Computed values

At the r2SCAN+rVV10 level, Fm-3m LaMg3(111) on P63/mmc BN(0001) shows a shortest distance across of 2.95 Å and an interface dipole of 0.49 eV.
At the r2SCAN+rVV10 level, the NbGa3(101) (I4/mmm)/LaOF(101) (P4/nmm) interface (remark: this method failed a lab check: work of separation) shows a work of separation of 1.03 J/m².
According to r2SCAN+rVV10 with HSE06 band edges, I4/mmm Ba3In2O6(001) on F-43m InP(100) has a valence offset (film less substrate) of -1.60 eV and a conduction offset (film less substrate) of -0.87 eV.
According to HSE06 hybrid DFT, the Er3Si5/Si interface with Er3Si5(0001) ∥ Si(111) (remark: an idealized interface; the same calculation in r2SCAN failed its lab check) has an electron barrier of 0.18 eV and a hole barrier of 0.97 eV.
According to HSE06 with spin–orbit coupling, the interface of AlAsP (18.75% P) with AlP, (001) orientation, at the in-plane lattice constant of AlAs0.8125P0.1875 has an electron barrier from the first layer into the second of -0.360 eV, a hole barrier from the first layer into the second of 0.296 eV, a computed first layer's gap of 1.992 eV and a computed second layer's gap of 1.929 eV.
According to r2SCAN+rVV10, AgI(110) (F-43m) on a CdTe(110) (F-43m) substrate (remark: not checked against measurements) has a valence offset (film less substrate) of -0.10 eV and a conduction offset (film less substrate) of 0.52 eV.
According to r2SCAN with HSE06 band edges, a TaNi2Ga contact to BAs(001) (remark: this method failed its lab check) has an electron barrier of 1.41 eV and a hole barrier of 0.35 eV.
According to r2SCAN+rVV10 with HSE06 band edges, CuGaSe2(110) (I-42d) on a Bi2GeO5(110) (Cmc21) substrate has a valence offset (film less substrate) of 2.19 eV.
At the r2SCAN+rVV10 level, Ru(0001) on a β-NaFeO2-type MgSiN2(100) substrate (remark: this method failed its lab check) shows a work of separation of 2.63 J/m², a work of adhesion (at most twice the metal's surface energy) of 2.63 J/m² and a contact angle of 101 degrees.
According to r2SCAN+rVV10, the WS2(0001) (P63/mmc)/MgAl2O4(111) (Fd-3m) interface has a work of separation of 0.79 J/m², a shortest distance across of 2.32 Å and an interface dipole of 0.68 eV.
According to r2SCAN with HSE06 band edges, a PtSn4 contact to Ge(100) (remark: this method failed its lab check) has an electron barrier of 0.68 eV and a hole barrier of -0.02 eV.
At the a dielectric-dependent hybrid with spin–orbit coupling level, the interface of Sr0.5Pb0.5Zr0.25Ti0.75O3 with PbZrO3, (001) orientation, at the in-plane lattice constant of SrSnO3 shows a hole barrier from the first layer into the second of 0.074 eV, a computed first layer's gap of 2.683 eV and a computed second layer's gap of 3.392 eV.
According to r2SCAN meta-GGA, ZrGe on CdS(0001) has an interface energy of -0.01 J/m².
According to r2SCAN+rVV10, I4/mcm Co2B(101) on R-3m PdCoO2(0001) has a work of separation of 5.10 J/m², a shortest distance across of 2.10 Å and a contact potential of 0.01 eV.
According to r2SCAN meta-GGA, crystalline ScTiN2 on top of ZrO2, with 2 O/nm² at the interface (remark: a learned potential made the glass; this method failed its lab check) has an effective work function of 4.201 eV.
According to r2SCAN meta-GGA, crystalline Ag on top of HfO2, with 2 O/nm² at the interface (remark: a learned potential made the glass) has a work function of the parted electrode of 5.501 eV and a unrelaxed work of separation of 1.784 J/m².
According to r2SCAN+rVV10 with HSE06 band edges, Tl2BeF4(001) (Pnma) on a Sb2S3(100) (Pnma) substrate has a valence offset (film less substrate) of -1.26 eV and a conduction offset (film less substrate) of 2.03 eV.
According to r2SCAN with HSE06 band edges, crystalline CdNb on top of ZrO2, with 4.5 O/nm² at the interface (remark: a learned potential made the glass; doubtful) has a hole barrier of 3.97 eV.
According to HSE06 with spin–orbit coupling, the interface of AlGaAs (37.5% Al) with ZnMgS (37.5% Zn), (110) orientation, at the in-plane lattice constant of Ge (remark: this method failed a lab check: barrier for electrons) has an electron barrier from the first layer into the second of -0.069 eV.
According to r2SCAN with HSE06 band edges, an YIr2 contact to ZnO(000-1) (remark: this method failed its lab check) has an electron barrier of -0.99 eV and a hole barrier of 3.49 eV.
At the r2SCAN+rVV10 level, Rh(001) on C(0001) (graphite structure) (remark: this method failed its lab check) shows a work of separation of 1.09 J/m², a work of adhesion (at most twice the metal's surface energy) of 1.09 J/m² and a contact angle of 130 degrees. When Rh on C (graphite) is measured, the work of adhesion is 3.185 J/m² (2273 K, liquid metal, carbon-free melt, non-equilibrium contact).
At the r2SCAN meta-GGA level, Ga on diamond(111) shows an interface energy of 3.33 J/m².
According to r2SCAN+rVV10, the RbCaF3(100) (Pm-3m)/SrIn2O4(001) (Pnma) interface has a work of separation of 1.31 J/m², a shortest distance across of 2.34 Å and an interface dipole of -1.53 eV.
According to r2SCAN+rVV10 with HSE06 band edges, the PrHg(100) (Pm-3m)/NiO(100) (Fm-3m) interface (remark: this method failed a lab check: a barrier's change between two metals on one substrate; 4f levels left out) has an electron barrier of 2.41 eV and a hole barrier of 2.22 eV.